Computed values

At the PET-OMat-S (machine-learned potential) level, In3MnBa in #221 shows a modulus of rigidity (Hill average) of 29.55 GPa, an aggregate Young's modulus Y (VRH) of 73.08 GPa, a C11 of 132.1 GPa, a C12 of 3.32 GPa, a C44 of 16.48 GPa and a νH of 0.237.

According to r²SCAN, Au substituting for Ru (site 4 of 4) in Ru4Rh in P-3m1 (12.5% Au) has an average DOS within approximately ±0.4 eV of the Fermi level of 0.905 states/eV per atom.

According to HSE12, Zn substituting for Al in Co2AlSi2 in P-3m1 (1 in 9) has an average DOS within approximately ±0.4 eV of the Fermi level of 0.230 states/eV per atom.

At the PET-OMat-S (machine-learned potential) level, the (100) surface plane of Al5Ni2TaTi2 in #127 (17.2 Å film) shows a surface formation energy of 1.59 J/m2.

According to HSE12s, the (100) surface plane of Ca3N2 in #12 (12.1 Å film) has a calculated minimum direct band gap of 1.232 eV. When bulk Ca3N2 (α, anti-bixbyite, Ia-3) is measured, the band gap is 1.55 eV.

At the HSE06 level, Hf substituting for Ti in Ti2Te in I4/mmm (1 in 18) shows an average DOS within approximately ±0.4 eV of the Fermi level of 0.544 states/eV per atom.

At the HSE06 level, Bi_Ge (site 1 of 5) in Sn4Si4C3Ge5 in #1 (1 in 10) shows an average DOS within approximately ±0.4 eV of the Fermi level of 0.091 states/eV per atom.

According to GGA-PBEsol, Ba_Cs (10-fold site) in CsPH in #1 (1 in 12) has a substitutional energy of 0.00 eV.

At the LDA level, AgScAs2 in #129 shows an average DOS within approximately ±0.2 eV of the Fermi level of 0.314 states/eV per atom.

At the rev-vdW-DF2 level, Bi2LiK2Rb2Cs in #166 shows a C44 of 2.13 GPa, an E_mix (ref. Rb3K2LiBi2 and Cs3K2LiBi2, both R-3m) of -3.470 meV/atom and a νH of 0.298.

According to HSE06, Au_Cu (next to 2 Al, 6 Cu, 2 Ni and 2 Pt) in AlCu5Ni2Pt2 in #5 (1 in 15) (remark: doubtful: it includes the strain energy of another functional's geometry) has a substitutional energy of 0.21 eV.

At the r²SCAN level, Mn_Ti (q = 0) (8-fold site) in Pd4MnTi3 in #123 (32-atom cell) shows an average DOS within approximately ±0.4 eV of the Fermi level of 0.553 states/eV per atom, a spin polarisation of the electronic states near the Fermi level of -4.62 %, a total spin moment ms of the cell of 3.659 μB and a maximum local spin moment of 3.964 μB.

At the r²SCAN level, a thin (100)-oriented layer of SnMgP (about 9 Å thick (on the ordered crystal's own axes), with In for the outermost Mg) (remark: doubtful) shows an average DOS within approximately ±0.2 eV of the Fermi level of 0.540 states/eV per atom.

At the HSE06 level, the (001) surface plane of KCl3 in #2 (7.6 Å film) shows a calculated E_gap of 4.39 eV.

According to GGA-PBEsol, V_N (q = 0) in Zn4P6N12Se in #217 (46-atom cell) (remark: doubtful) has a calculated largest spacing between adjacent energy levels near the Fermi level of 1.569 eV.

At the HSE06 level, Ag2Mo5 in #139 shows a formation energy of 0.35 eV atom⁻¹.